DFT results

A free-standing [110] nanowire (d = 1.65 nm) of MoSi2 (space group I4/mmm, No. 139) (Mo24Si48 per period, 72 atoms in total) was studied in RPBE on rescaled r2SCAN geometries (remark: this method missed its lab check on elements' work functions), where its work function equals 4.31 eV. An O atom (bonded to S, and to Cu of the surface) of intact adsorbed SO2 on bare Cu(111) surface (adsorption density 1.14 nm⁻²) was studied in r2SCAN ΔSCF on r2SCAN+rVV10 geometries, where its EB(O 1s) (EF = 0, calibrated to one experimental line) equals 530.15 eV. Within B2GP-PLYP-D3(BJ)//ωB97X-D3(BJ), the gas-phase dissociative ionization e⁻ + Ca(O2CH) → Ca + O2CH⁺ (rearranged) + 2 e⁻ (remark: not checked against measurements) is found to have a thermodynamic energy threshold E_thr at 0 K of 12.15 eV. An In atom (neighbours O at 2.07, 2.12, 2.16, 2.26, 2.29 and 2.52 Å; nearest metal Ga at 2.90 Å; 4.47 Å from the defect) at an O vacancy (charge +1; the missing O was bonded to 3 Ga; nearest metals Ga at 1.6 Å, Ga at 1.8 Å, Ga at 2.1 Å, Ga at 3.2 Å and Ga at 3.9 Å) in amorphous In-Ga oxide (In:Ga = 1:5) was studied in r2SCAN meta-GGA (remark: not checked against measurements; a learned potential made the glass; this method's Ga and In couplings were 30 to 70% too small in two measured radicals; the isotropic part lacks core polarization; this form is never the stable one in HSE06), where its Fermi contact term for ¹¹⁵In equals 45.2 MHz, its ¹¹⁵In hyperfine coupling tensor principal component (smallest in magnitude) equals 43.1 MHz, its principal ¹¹⁵In hyperfine coupling constant of intermediate magnitude equals 43.8 MHz and its largest-magnitude eigenvalue of the In-115 hyperfine matrix equals 48.8 MHz. Within transition-state theory on RPBE//r2SCAN+rVV10, the reaction H2Se(g) → SeH* + H* (dissociative adsorption) at two bonded surface atoms (bare Si and bare Si) on otherwise H-covered Si(110) (1.25 nm² cell) (remark: r2SCAN+rVV10 missed its lab check on barriers) is found to have a log10 of the rate in s⁻¹ per unoccupied site for gas-phase reactant at 1 Torr crossing the barrier at 1000 °C of 2.6. Within r2SCAN-D4//ωB97X-D3(BJ), the reaction W(PF3)3(g) + e⁻ → W(PF3)2⁺(g) + PF3(g) + 2e⁻ (remark: not checked against measurements; a ground state's spin is unsure) is found to have a thermodynamic energy threshold E_thr at 0 K of 10.14 eV. Within HSE06 + one-dimensional multiphonon theory, P on O's site in InGaZnO4 (space group P2/m) (with its cations ordered, on the O site with 3 In + 1 Zn neighbours at a mean 2.12 Å, net spin 0 μB at charge +7 and 1 μB at charge +6, in a metastable form at charge +7) (remark: it has rearranged away from the named sites; one charge is never the lowest (negative U); an unsure charge correction; one vibration describes it poorly; from an extrapolated curve; near or past the s-wave limit, so it only shows fast capture; such values missed their lab check badly, and real capture can be far faster) is found to have an electron capture cross-section σn at 300 K via direct multiphonon emission, defect charge q = +7 before capture of 2.9e-13 cm², an electron capture cross-section σn at 150 K via direct multiphonon emission, defect charge q = +7 before capture of 1.1e-13 cm², an electron capture cross-section σn at 450 K via direct multiphonon emission, defect charge q = +7 before capture of 5.7e-13 cm², an electron capture coefficient Cn at 300 K by direct multiphonon capture, initial charge state +7 of 6.9e-06 cm³/s and an activation energy of the electron capture cross-section near 300 K, charge state +7 of 0.04 eV. Within PBE0-D3(BJ)//ωB97X-D3(BJ), the gas-phase dissociative electron attachment e⁻ + IO2 → IO⁻ + O (remark: not checked against measurements) is found to have a thermodynamic energy threshold E_thr at 0 K of 0.11 eV.